PBEsol gives Ta substituting for Zr in rock-salt ZrN (Fm-3m) (1 in 27) a substitutional energy of 1.8 eV.